First-principles data

LiCa2NTe (space group P4/mmm), neutral vacancy on the Te sublattice, 30-atom supercell
functional: hybrid DFT (HSE06)
computed largest spacing between adjacent energy levels near the Fermi level: 0.771 eV
computed gap between the highest occupied and lowest unoccupied levels: 0.771 eV